We ran DD-PBE0 on HSE06 geometries on V_C in 4H-silicon carbide (P6_3mc, hexagonal) (4H polytype, charge -1, spin 1/2, on the quasi-cubic site of C, about Cs symmetry, nucleus: Si with 3 C at 1.95 to 2.07 Å and 1 Si at 2.55 Å, 2.77 Å from the atom with the most spin) and found that its spin-up minus spin-down electron count in the atom's Voronoi cell is 0.108 electrons. When rutile TiO2 with 2 Ti replaced by Sc and 1 oxygen vacancy in a supercell of 8 formula units (zero-stress geometry, most favorable configuration found, SG Imm2, directions from the ideal rutile cell, a ≤ b) is calculated with r²SCAN+rVV10 (remark: not checked against measurements; undoped rutile TiO2 comes out much too soft; includes local shifts around the defects), the mean Ti polar displacement along the a axis is 0.054 Å, the average polar displacement of Ti along b is 0.054 Å, the site-averaged Ti polar displacement δc is 0.000 Å and the ionic contribution to the polarization based on formal charges is 7.6 μC/cm². We ran HSE06 hybrid DFT on a vacancy of Cl in free-standing monolayer BiOCl (remark: such sites, shapes and spins missed their lab check) and found that its net spin magnetic moment (q = +1) is 0.0 μ_B, its net spin magnetic moment (q = 0) is 1 μ_B, its net spin magnetic moment (q = -1) is 0.0 μ_B and its net spin magnetic moment (q = -2) is 1 μ_B. We ran r2SCAN meta-GGA on Cs (P63/mmc) (r2SCAN structure) and found that its vF (Fermi-surface average) is 6.28 ×10⁵ m/s. We ran HSE06 (relaxed in HSE06) on interstitial H in amorphous In-Ga-Zn oxide (In:Ga:Zn = 2:1:1) (mean over sites) (remark: a learned potential made the glass; probably too shallow; leaves out levels buried in the valence band, so may be too shallow) and found that its ε_occ(H) − E_CBM, q = -1 is -1.91 eV. We ran HSE06 on r²SCAN geometries on a Zn atom (bonded to 4 O; 2.85 Å from the defect) at an O vacancy (charge 0; the missing O was bonded to 1 In and 2 Zn; nearest metals In at 1.8 Å, Zn at 1.8 Å, Zn at 2.2 Å, Zn at 2.8 Å and In at 3.4 Å) in a-InGaZnO (In:Ga:Zn = 1:1:2) (remark: such values missed their lab check; a learned potential made the glass; the sign means little, as η is near 1) and found that its ⁶⁷Zn quadrupolar coupling constant C_Q is 11.4 MHz. We ran r²SCAN+rVV10 on the reaction Si-CH3 + NH3 → Si-NH2 + CH4 of one molecule with one Si-CH3 bond in hydrogenated a-SiCN containing 39 atom % H (Si36N22C28H54 supercell) (product geometry, one site chosen for a low TS energy (before reaction: bond length 1.86 Å, Si under attack bound to 2 N and 2 C, departing C bound to 3 H and 1 Si at 110°, 111° and 112° from the bond)) (remark: the glass is a bond-switching model) and found that its distance between the attacked Si and the N of the molecule is 1.71 Å. We ran rev-vdW-DF2 on Cl in place of one Si atom in the top plane of the Si-terminated hexagonal MoSi2(10-11) surface (Cl moves off-site on relaxation) (remark: metastable, as the impurity lies lower away from the site) and found that its h_Cl above the clean-surface top atomic plane is 1.02 Å, its shift of Cl from its lattice site is 2.18 Å, its distance between Cl and the closest Si atom is 2.23 Å, its distance between Cl and the closest Mo atom is 2.60 Å, its Cl Bader charge is -0.66 e and its greatest distance moved by a host atom is 0.20 Å. When Si–F bond breaking by HF-assisted water attack on the Si(OSiH3)3–F cluster model of fluorinated SiO2 in aqueous media (3 added explicit waters, c(etchant) = 1 mol/L, associative path instead of the lowest path located) is calculated with DLPNO-CCSD(T)/CBS//B3LYP-D4 plus ωB97M-V/SMD solvation (remark: this method missed its lab check), the free energy of activation ΔG_act (25 °C, max. rise from reactants or any prior minimum) is 103.1 kJ mol⁻¹. We ran r²SCAN ΔSCF on r²SCAN+rVV10 geometries on a Cl atom (bonded to Si; accepting an H bond from N) of intact adsorbed SiH2Cl2 on amorphous Si3N4 surface with 4.3 NH2 and 4.3 NH groups per nm² (0.86 nm⁻² coverage) (remark: its lab check passed, but had no case like this; one small patch, and a learned potential made the glass; the surface is metastable, as it has a lower form) and found that its Cl 2p3/2 binding energy (referenced to the vacuum level of the adsorbate-free surface, calibrated to one measured line) is 202.52 eV. We ran optB88-vdW//r²SCAN+rVV10 on the reaction C2F3O2* → CF3* + CO2 at a full inhibitor layer of CF3COOH (bound by CF3COOH → C2O2F3* + ½ H2; 6.3 per nm²) on bare Ru(0001) (1.57 nm² cell) (remark: r2SCAN+rVV10 missed its lab check on layers' densities and losses; other bonds change too) and found that its activation energy barrier is 2.12 eV and its E_rxn, separated final state is -0.04 eV. When vanadium on W's site beside C on S's site in free-standing monolayer 2H-WS2 is calculated with rev-vdW-DF2, the lowest-energy charge state for a mid-gap Fermi level is -1 e.